With DFT (PBE), we obtain for a P atom occupying a Ge lattice site (site 3 of 5) in orthorhombic ordered Sn₀.₅Ge₀.₅ (Imm2) (substituted fraction x = 1/15) (remark: doubtful: it relaxed to a cell whose proportions differ from the given one's by over 8%) a substitution energy of 0.27 eV.

Calculations on Mg substituting for Sb (next to 3 S and 3 Te) in GeSb2S2Te2 (R3m) (1 in 8) with DFT-LDA yield a substitution energy of -1.71 eV.

Calculations on a Ga atom occupying a Sn lattice site in trigonal ordered Sn₀.₂Si₀.₈C (P3m1) (substituted fraction x = 1/4) with MACE-MPA-0 (machine-learned potential) yield a substitution energy of -1.34 eV.

With SevenNet-l3i5 (machine-learned potential), we obtain for a B atom occupying a C lattice site in trigonal TaNbC (tantalum niobium carbide) (P3m1) (substituted fraction x = 1/9) a substitution energy of 0.60 eV.